Simulation summary

Task: estimate the LAK on r2SCAN geometries result for a Zn atom (bonded to 4 O; 2.62 Å from the defect) at an O vacancy holding one H (charge +1; as H on metal; the missing O was bonded to 1 In and 2 Zn; nearest metals Zn at 1.8 Å, In at 2.0 Å, Zn at 2.6 Å, Zn at 3.4 Å and Zn at 3.4 Å) in amorphous In-Ga-Zn-O (In:Ga:Zn = 2:1:3) (remark: such values missed their lab check; a learned potential made the glass).
Answer: ⁶⁷Zn quadrupolar coupling constant C_Q 27.2 MHz

Task: estimate the HSE06 on r2SCAN geometries result for a Zn atom (bonded to 4 O; 3.51 Å from the defect) at an O vacancy holding one H (charge -1; as H on metal; the missing O was bonded to 1 Ga and 3 Zn; nearest metals Ga at 1.7 Å, Zn at 1.8 Å, Zn at 2.3 Å, Zn at 2.6 Å and Zn at 3.1 Å) in amorphous ternary oxide containing gallium and zinc in a mole ratio of 1 to 5 (remark: such values missed their lab check; a learned potential made the glass; it may ionize in a larger cell; metals trap two of the electrons, and in HSE06 such forms are almost never as stable as charge +1).
Answer: ⁶⁷Zn quadrupolar coupling constant C_Q -25.1 MHz

Q: What does r2SCAN meta-GGA give for a Zn atom (bonded to 5 O at 2.01 to 2.26 Å) in amorphous ternary oxide containing indium and zinc in a mole ratio of 1 to 2 (sample 7, generated by quenching, no defect introduced) (remark: such values missed their lab check; a learned potential made the glass)?
A: The ⁶⁷Zn quadrupolar coupling constant C_Q is 15.7 MHz and the electric-field-gradient (EFG) asymmetry η is 0.39.

Task: estimate the r2SCAN meta-GGA result for a Zn atom (bonded to 4 O; to 5 O without the defect; 1.95 Å from the defect) at an O vacancy (charge +2; the missing O was bonded to 4 Zn; nearest metals Zn at 1.8 Å, Zn at 1.9 Å, Zn at 2.0 Å, Zn at 2.1 Å and Zn at 3.0 Å) in amorphous ternary oxide containing indium and zinc in a mole ratio of 1 to 3 (remark: such values missed their lab check; a learned potential made the glass).
Answer: ⁶⁷Zn quadrupolar coupling constant C_Q -17.6 MHz and electric-field-gradient (EFG) asymmetry η 0.68

Task: estimate the LAK on r2SCAN geometries result for a Zn atom (bonded to 4 O; 3.15 Å from the defect) at an O vacancy holding one H (charge -1; as H on metal; the missing O was bonded to 4 In; nearest metals In at 1.7 Å, In at 1.8 Å, In at 2.2 Å, In at 2.4 Å and Zn at 3.2 Å) in amorphous In-Ga-Zn oxide (In:Ga:Zn = 5:1:3) (remark: such values missed their lab check; a learned potential made the glass; it may ionize in a larger cell; metals trap two of the electrons, and in HSE06 such forms are almost never as stable as charge +1).
Answer: ⁶⁷Zn quadrupolar coupling constant C_Q 16.0 MHz

Task: estimate the HSE06 on r2SCAN geometries result for a Zn atom (bonded to 4 O; 3.24 Å from the defect) at an O vacancy (charge 0; the missing O was bonded to 1 In and 2 Zn; nearest metals In at 1.3 Å, Zn at 1.7 Å, Zn at 2.7 Å, Zn at 2.8 Å and Zn at 3.2 Å) in amorphous In-Ga-Zn oxide (In:Ga:Zn = 5:1:6) (remark: such values missed their lab check; a learned potential made the glass; includes a lasting rearrangement of the glass; the sign means little, as η is near 1).
Answer: ⁶⁷Zn quadrupolar coupling constant C_Q 38.1 MHz

Q: What does r2SCAN meta-GGA give for a Zn atom (bonded to 4 O; 2.52 Å from the defect) at interstitial H (charge +1; as a hydroxyl; nearest metals In at 2.5 Å, Zn at 2.5 Å, Zn at 2.5 Å, Ga at 2.8 Å and Zn at 3.1 Å) in glassy InGaZnO4 (remark: such values missed their lab check; a learned potential made the glass)?
A: The ⁶⁷Zn quadrupolar coupling constant C_Q is 13.7 MHz and the electric-field-gradient (EFG) asymmetry η is 0.58.

Task: estimate the r2SCAN meta-GGA result for a Zn atom (bonded to 4 O at 1.91 to 2.09 Å) in amorphous ternary oxide containing gallium and zinc in a mole ratio of 1 to 1 (sample 5, generated by quenching, no defect introduced) (remark: such values missed their lab check; a learned potential made the glass).
Answer: ⁶⁷Zn quadrupolar coupling constant C_Q 22.7 MHz and electric-field-gradient (EFG) asymmetry η 0.34

Task: estimate the r2SCAN meta-GGA result for a Zn atom (with a share of the trapped electrons; neighbours O at 1.98, 2.00 and 2.18 Å; nearest metal Zn at 2.46 Å; 1.67 Å from the defect) at an O vacancy (charge 0; the missing O was bonded to 4 Zn; nearest metals Zn at 1.7 Å, Zn at 1.7 Å, Zn at 1.8 Å, Zn at 2.4 Å and Zn at 3.2 Å) in amorphous ternary oxide containing indium and zinc in a mole ratio of 1 to 5 (remark: such values missed their lab check; a learned potential made the glass).
Answer: ⁶⁷Zn quadrupolar coupling constant C_Q 19.3 MHz and electric-field-gradient (EFG) asymmetry η 0.42

Q: What does r2SCAN meta-GGA give for a Zn atom (neighbours O at 1.94, 2.02 and 2.10 Å; H at 1.63 Å; nearest metal Ga at 2.86 Å; 1.63 Å from the defect) at an O vacancy holding two H (charge +2; as one H on metal and a hydroxyl; the missing O was bonded to 2 Ga and 2 Zn; nearest metals Ga at 1.9 Å, Zn at 1.9 Å, Ga at 2.4 Å, Zn at 2.5 Å and Zn at 3.3 Å) in amorphous ternary oxide containing gallium and zinc in a mole ratio of 2 to 1 (remark: such values missed their lab check; a learned potential made the glass)?
A: The ⁶⁷Zn quadrupolar coupling constant C_Q is 24.8 MHz and the electric-field-gradient (EFG) asymmetry η is 0.37.

Q: What does r2SCAN meta-GGA give for a Zn atom (bonded to 4 O at 1.85 to 2.10 Å) in amorphous In-Ga-Zn oxide (In:Ga:Zn = 1:4:1) (defect-free, quenched sample 3) (remark: such values missed their lab check; a learned potential made the glass)?
A: The ⁶⁷Zn quadrupolar coupling constant C_Q is -34.1 MHz and the electric-field-gradient (EFG) asymmetry η is 0.60.

Task: estimate the r2SCAN meta-GGA result for a Zn atom (bonded to 4 O at 1.88 to 1.97 Å) in amorphous ternary oxide containing gallium and zinc in a mole ratio of 1 to 2 (sample 6, generated by quenching, no defect introduced) (remark: such values missed their lab check; a learned potential made the glass).
Answer: ⁶⁷Zn quadrupolar coupling constant C_Q 15.9 MHz and electric-field-gradient (EFG) asymmetry η 0.57